Calculated properties

[DD-PBE0 on HSE06 geometries] MgO (magnesium monoxide), titanium–hydrogen complex (Ti(Mg)–H(i)), charge -1, spin 1, about C3v symmetry, nucleus: Ti with 1 H at 1.69 Å and 6 O at 2.23 to 2.25 Å, part of the defect and with the most spin (remark: not checked against measurements): nuclear quadrupole coupling constant C_Q of ⁴⁷Ti = -7.10 MHz
[r²SCAN+rVV10] α-cristobalite SiO2(101) with 4.9 single silanols per nm², gain peak (mostly the O-H stretch of weakly hydrogen-bonded OH bonded to Si; the lower in wavenumber of 2 such) in the infrared difference spectrum (after less before, reacting groups only, field normal to the surface, 20 cm-1 line width) of the step O-MoOCl3* + NH3 → O-MoOCl2(NH2)* + HCl (earlier: MoOCl4 binds at O-H and loses Cl as HCl), 1.6 nm² cell (remark: such values missed their lab check in r2SCAN+rVV10; the product may have lower forms): harmonic frequency = 3660 cm^-1
[PBE0-D3(BJ) on r²SCAN+rVV10 geometries] amorphous phase of ZrSiO4, one H2 molecule, most stable site in a single supercell, center 2.33 Å from the nearest unperturbed host atom, shortest guest–host distance d(H–O) = 2.07 Å (remark: not checked against measurements; a learned potential made the glass): dissolution energy (referenced to the free gas, negative if favorable) = -0.15 eV
[transition-state theory on ωB97M-V//r²SCAN+rVV10] otherwise clean GaAs(110), reaction Ga(C2H5)2* → GaC2H5* + H* + C2H4(g) (β-hydride elimination; the group's β H atom goes to a surface Ga atom that is three or more bonds from its site) at two bonded surface atoms (Ga-H and As-Ga(C2H5)2), 1.35 nm² cell (remark: not checked against measurements): log10 of k in 1/s for the activated step at a temperature of 400 °C = 1.7, log10 of k in 1/s for the activated step at a temperature of 550 °C = 3.7, log10 of k in 1/s for the activated step at a temperature of 700 °C = 5.1
[harmonic transition-state theory on optB88-vdW//rev-vdW-DF2] bond scission in CoH(PF3)4* to give CoH(PF3)3* and PF3* on Si-terminated CoSi2(111) with a pre-existing Co adlayer of 6.1 atoms per nm², 1.49 nm² of surface per periodic cell (remark: the same calculation in rev-vdW-DF2 missed its lab check on clean surfaces' barriers; the program warned about an electronic state; no saddle, as the path falls straight to the products; may be too fast, as any rise to the separated fragments isn't counted; further bonds break past the saddle): log10 of the reaction probability per gas-surface collision at 300 °C = 0.0
[HSE06-D3(BJ)//r²SCAN+rVV10] clean AlAs(001) in its c(4×4)-β reconstruction, reaction Si2H6(g) → SiH3* + SiH3* (dissociative adsorption) at the two atoms of one dimer (bare As and bare As), dimer in the middle of its block, 1.28 nm² surface cell (remark: not checked against measurements): reactant adsorption energy (negative if bound) = -0.57 eV
[r2SCAN] amorphous In-Ga-Zn oxide (In:Ga:Zn = 3:1:1), O atom (bonded to 3 In; 2.93 Å from the defect) at an O vacancy with one H 3.9 Å away (charge +1; as H on metal; the missing O was bonded to 1 In and 3 Zn; the metals nearest to the vacant site are Zn at 2.0 Å, Zn at 2.1 Å, Zn at 2.4 Å, In at 2.5 Å and In at 3.0 Å) (remark: not checked against measurements; a learned potential made the glass; without the cell's charged background, about 0.2 eV higher per unit of positive charge; with the core hole its sign may differ): initial-state contribution to the O 1s binding energy shift from the average over O atoms in the defect-free film = -0.18 eV, initial-state oxygen 1s core-electron binding energy minus that of the same atom without the defect = -0.06 eV
[optB88-vdW//rev-vdW-DF2] HI adsorbed on Rh(111) precovered with 1.9 (Cp) per nm², 1.57 nm² cell (remark: the same calculation in rev-vdW-DF2 missed its lab check on clean surfaces; an adsorbed state may be short-lived; the clean surface was searched harder than the layer; the clean surface's cell may differ in width): ΔΔE_ads vs. clean surface (positive = weaker binding) = 0.12 eV
[harmonic transition-state theory on rev-vdW-DF2] dissociation of adsorbed Si2Cl6 into adsorbed SiCl2SiCl3 and Cl on the Si-terminated C54-TiSi2(111) surface precovered with 8.8 CH3/nm², 1.36 nm² of surface per periodic cell (remark: this method missed its lab check on clean surfaces' barriers; the surface itself rearranges; may include a further rebuilding of the surface; the barrier may be too low, as DFT didn't follow the whole path; may be too fast, as any rise to the separated fragments isn't counted): log₁₀ of the forward rate constant k_f (s⁻¹) at 200 °C = -2.8, log₁₀ of the forward rate constant k_f (s⁻¹) at 300 °C = -0.1, log₁₀ of the forward rate constant k_f (s⁻¹) at 400 °C = 1.8, log10 of the reactive sticking coefficient at 300 °C, neglecting site blocking by the layer = -13.7
[r2SCAN] NbN (niobium(III) nitride) (#225), tensile axis [111], superimposed isotropic tension held at 2 GPa, remaining stresses relaxed, with the hydrostatically expanded crystal as the stress and strain reference (remark: in r2SCAN the structure is unstable, or nearly so, even before it's strained): true stress at 45% elongation = 97.1 GPa, true stress at 47.5% elongation = 98.4 GPa, true stress at 50% elongation = 98.8 GPa, true stress at 52.5% elongation = 98.8 GPa, true stress at 55% elongation = 98.4 GPa, true stress at 57.5% elongation = 97.4 GPa
[harmonic transition-state theory on RPBE//rev-vdW-DF2] the reaction SiH2N(C(CH3)(NCH3))(CH3)* → Me-amd* + SiH2* on Ni/Si-terminated NiSi(010) (axes b < a < c), Me-amd: N,N'-dimethylacetamidinate: log₁₀ of the forward rate constant k_f (s⁻¹) at 200 °C = 9.1, log₁₀ of the forward rate constant k_f (s⁻¹) at 300 °C = 9.8, log₁₀ of the forward rate constant k_f (s⁻¹) at 400 °C = 10.3, base-10 logarithm of the per-site reverse rate constant in s⁻¹ at 300 °C and unit coverages = -0.5
[HISS] hydrogen interstitial defect in a-In-Ta-O, In/Ta = 5/1, mean of the values at the individual sites (remark: a learned potential made the glass; leaves out levels buried in the valence band, so may be too shallow): ε_occ(H) − E_CBM, q = -1 = -3.08 eV
[r2SCAN] one F atom replacing one O atom in a-Ga2O3, +1 charge state, F as fluoride coordinated to two Ga atoms at 1.83 and 1.98 Å (remark: a learned potential made the glass): highest harmonic vibrational frequency of the defect atoms (host fixed) = 522 cm^-1, Bader charge on that F atom = -0.77 e
[RPBE on rescaled r²SCAN geometries] IrSi (iridium monosilicide) (#62), bromine hopping between interstitial positions, stable configuration: substitutional Br on the Si sublattice plus the ejected Si atom (remark: not checked against measurements; the lowest interstitial has a host atom off its site, which may take a high barrier to reach; the small cell strains the interstitial, raising its energy; the small cell strains the saddle, raising its energy): classical (001) in-plane migration barrier (no ZPE) = 1.53 eV, E_m in the (001) plane (incl. r2SCAN ZPE) = 1.53 eV
[r2SCAN] ZrN (zirconium(III) nitride) (#225), iridium diffusion by exchange with a vacancy, substituting for Zr, as a complex with a vacant Zr site: Q_Bader(Ir), lowest-energy state = -0.05 e, Ir magnetic moment in the lowest-energy configuration = 0 Bohr magnetons, defect relaxation volume in the ground state = 1.5 Å3, d_min(Ir-N) in the lowest-energy configuration = 1.98 Å
[r2SCAN] Si(100)-(2×1), with one H on each dimer atom, then modified (H replaced by Br: 1.7 per nm²), recoil ejection of SiBr from the surface, kick along the outward normal to the group SiBr as a whole, which has 3 Si-Si bonds to the surface and whose Si lies 2.08 Å below the highest atom, 1.18 nm² cell at 0 K (remark: Bader's method divides the host's own bonds unreliably): QTAIM charge of the kicked Si atom prior to the kick = 0.47 e, mean Bader charge on the bonded Si neighbors before the kick = 0.19 e
[ωB97M-V/SMD//B3LYP-D4] aqueous-phase scission of the silicon–oxygen bond in SiF3-OSiH3 (a molecular model for SiO2) by the F⁻ ion, 4 extra explicit H2O, [etchant] = 1 M, associative pathway (remark: this method missed its lab check): electronic energy change from the separate reactants to the fourth intermediate (adduct) = -91.5 kJ mol⁻¹, electronic energy of TS5 (Si–O bond cleavage) relative to the separated reactants = -78.9 kJ mol⁻¹, electronic energy of the product complex relative to the isolated reactants = -98.0 kJ mol⁻¹
[r2SCAN] TiN (titanium(III) nitride) (#225), cleavage along a (100) plane decorated with C interstitials, C coverage 2.79 nm⁻², i.e. 1 per 4 surface primitive cells, neutral supercell, 2.12 Å interplanar spacing at the cut, both fracture faces terminated by Ti and N: tensile stress across the cleavage plane when rigidly opened by 0.25 Å = 23.3 GPa, tensile stress across the cleavage plane when rigidly opened by 0.37 Å = 25.0 GPa, tensile stress across the cleavage plane when rigidly opened by 0.45 Å = 24.4 GPa, tensile stress across the cleavage plane when rigidly opened by 0.65 Å = 20.5 GPa, tensile stress across the cleavage plane when rigidly opened by 0.9 Å = 14.8 GPa, tensile stress across the cleavage plane when rigidly opened by 1.4 Å = 6.72 GPa
[r²SCAN on HSE06 geometries] monoclinic ZrO2 (P21/c), Y on Zr's site next to interstitial H, charge -1, spin 1/2, about C1 symmetry, nucleus: Zr with 7 O at 2.05 to 2.29 Å, 5.7 Å from the atom with the most spin (remark: hardly checked against measurements for such a metal; this charge is never the stable one; much of the isotropic part may be the PAW potential's error; the isotropic part is numerically unsure by about 3 MHz; the orbital term is left out, and may be large; the isotropic part lacks core polarization; in a test radical the isotropic part was over 25% off the all-electron value): ⁹¹Zr isotropic hyperfine coupling constant = -5.04 MHz
[HSE06 on r²SCAN geometries] amorphous InGaZnO4 quenched at 3 K/ps, In atom (with a share of the trapped electrons; neighbours O at 2.09, 2.15, 2.29 and 2.33 Å; nearest metal In at 2.67 Å; 3.69 Å from the defect) at interstitial H (charge -1; as a hydroxyl; nearest metals Ga at 2.4 Å, Zn at 2.4 Å, In at 2.5 Å, In at 2.8 Å and Ga at 3.3 Å) (remark: such values missed their lab check, which had only other elements; a learned potential made the glass; it may ionize in a larger cell; metals trap two of the electrons, and in HSE06 such forms are almost never as stable as charge +1; includes a lasting rearrangement of the glass): C_Q (e²qQ/h) of ¹¹⁵In = 390 MHz, EFG asymmetry parameter η = 0.78
[DD-PBE0 on r²SCAN geometries] an extra W atom in amorphous Zr2Al2O7, charge +5, Fermi level at mid-gap, mean over cells' lowest sites (remark: not checked against measurements; a learned potential made the glass): solution energy relative to a free W atom = -7.11 eV
[r²SCAN+rVV10] clean Ru(0001), band of the antisymmetric deformation of CH3 bonded to Ru and Si (the lower in wavenumber of 2 such; 2 modes per cell) at the reacting site after the step SiHMe3 → SiMe3* + H*, cell covering 1.0 square nanometres (remark: such values missed their lab check in r2SCAN+rVV10; the product may have lower forms): harmonic vibrational frequency (intensity-weighted average) = 1335 cm^-1, harmonic frequency of the deuterated isotopologue (D replacing H) = 955 cm^-1
[PBEsol on r²SCAN geometries] TaB2 (tantalum diboride) (#191), rhodium diffusion by exchange with a vacancy, substituting for Ta, as a complex with a vacant Ta site (remark: not checked against measurements; activation energies built on it missed their lab check): migration energy in the (001) plane = 4.90 eV, E_m (3D), upper bound = 8.12 eV, highest transition-state energy among the impurity hops, referenced to the ground-state impurity–vacancy complex = 1.50 eV
[r²SCAN+rVV10] 3/4-ML F-covered GaN(0001) (ML = one F per top Ga), reaction Ga* + F* + SiBr4(g) → GaBr* + SiFBr3(g) at a top Ga atom (originally bonded to 3 N and 3 F), simulation cell with a 1.40 nm² cross-section parallel to the surface (remark: not checked against measurements; the polar slab has an unscreened field): reaction energy of the ligand uptake step = -1.24 eV
[G0W0@ωB97X-D3(BJ)//ωB97X-D3(BJ)] gaseous Si(vinyl)Cl2, name: dichloro(vinyl)silicon (remark: not checked against measurements): BE of occupied level 7 (levels counted from the highest, degeneracies grouped) = 13.3 eV, BE of occupied level 8 (levels counted from the highest, degeneracies grouped) = 14.1 eV, BE of occupied level 9 (levels counted from the highest, degeneracies grouped) = 15.0 eV, BE of occupied level 10 (levels counted from the highest, degeneracies grouped) = 16.1 eV, BE of occupied level 11 (levels counted from the highest, degeneracies grouped) = 17.3 eV, BE of occupied level 12 (levels counted from the highest, degeneracies grouped) = 19.9 eV
[HSE06 on r²SCAN+rVV10 geometries] wurtzite AlN with Ca on 8.33% of the cation sites and Sn on 8.33% of the cation sites, stress-free, one quasi-random Al40Ca4Sn4N48 cell, uniform polarization reversal through the layered hexagonal structure: calculated energy gap (at the transition state) = 3.2 eV
[r²SCAN ΔSCF] amorphous indium gallium zinc oxide with an atomic ratio of In:Ga:Zn = 10:1:1, In atom (neighbours O at 2.05, 2.09, 2.11, 2.16 and 2.24 Å; nearest metal In at 3.13 Å; 3.68 Å from the defect) at an O vacancy (charge +2; the missing O was bonded to 3 In and 1 Ga; nearest metals Ga at 2.0 Å, In at 2.3 Å, In at 2.4 Å, In at 2.9 Å and In at 3.5 Å) (remark: not checked against measurements; a learned potential made the glass; includes a lasting rearrangement of the glass; without the cell's charged background, about 0.2 eV higher per unit of positive charge): E_B(In 3d) − ⟨E_B(In 3d, defect-free film)⟩ = -0.02 eV
[ωB97M-V/SMD//B3LYP-D4] the aqueous cleavage of the Ti-O bond of Ti(OH)2F-OTi(OH)3 (a cluster model of TiO2) by HF with H3O⁺, 3 further explicit waters, etchant at 1 mol/L, its parts already together, a path on which the metal first binds the new group (remark: this method missed its lab check; includes the metal's uptake of water; the metal may hold too few waters; forms with a further bridge, which can be much lower, were left out): ΔE_elec of the reactant complex vs. separated reactants = -139.8 kJ mol⁻¹, electronic energy ΔE of transition state 1 (hydrogen transfer and Ti–F bond formation) referenced to the free reactants = -101.7 kJ mol⁻¹, electronic energy of the pre-cleavage intermediate bearing a new non-water ligand on the metal, referenced to the free reactants = -178.9 kJ mol⁻¹, relative electronic energy of TS2 (Ti-O scission, separated reactants as zero) = -136.5 kJ mol⁻¹, electronic energy of the product complex relative to the isolated reactants = -139.8 kJ mol⁻¹
[LDA] yttrium-doped Hf0.5Zr0.5O2 in the polar Pca2_1 phase, Y on 12.5% of cation sites with compensating V_O on 3.12% of O sites, epitaxially strained to the (001) plane of the polar phase at +2% biaxial strain, in its own lowest-energy orientation, single Hf14Zr14Y4O62 SQS (remark: not checked against measurements): energy referenced to the polar Pca21 film = -15.2 meV per formula unit
[G0W0@ωB97X-D3(BJ)//ωB97X-D3(BJ)] gaseous Ir(MeCp)2, name: bis(methylcyclopentadienyl)iridium (remark: not checked against measurements): BE of occupied level 13 (levels counted from the highest, degeneracies grouped) = 10.5 eV, BE of occupied level 14 (levels counted from the highest, degeneracies grouped) = 12.1 eV, BE of occupied level 15 (levels counted from the highest, degeneracies grouped) = 12.3 eV, BE of occupied level 16 (levels counted from the highest, degeneracies grouped) = 12.7 eV, BE of occupied level 17 (levels counted from the highest, degeneracies grouped) = 13.2 eV, BE of occupied level 18 (levels counted from the highest, degeneracies grouped) = 13.5 eV
[r2SCAN] amorphous Ga-Zn oxide (Ga:Zn = 1:2), Zn atom (with a share of the trapped electrons; neighbours O at 2.00, 2.13 and 2.19 Å; nearest metal Ga at 2.70 Å; 1.56 Å from the defect) at an O vacancy (charge 0; the missing O was bonded to 1 Ga and 2 Zn; nearest metals Zn at 1.6 Å, Zn at 1.6 Å, Ga at 1.6 Å, Zn at 3.3 Å and Zn at 3.4 Å) (remark: such values missed their lab check; a learned potential made the glass): zinc-67 quadrupolar coupling C_Q = -22.2 MHz, EFG asymmetry parameter η = 0.17
[r²SCAN+rVV10] short-circuited Pt(001)/BaTiO3(001)/Pt(001) capacitor with a tetragonal P4mm film, 17 cation planes thick, ending in BaO, fcc Pt strained to fit the film, abrupt single-domain model, with Ca in place of all the outermost cations at its top interface, polarized away from the top interface, reached by spontaneous reversal from the opposite polarity, at the interface that the polarization points toward (remark: not checked against measurements): Ba(film)–Pt(electrode) contacts per unit interface area = 31.8 per nm², minimum d(Ba–Pt) across the interface (film Ba, electrode Pt) = 3.15 Å, average Ba(film)–Pt(electrode) bond length = 3.98 Å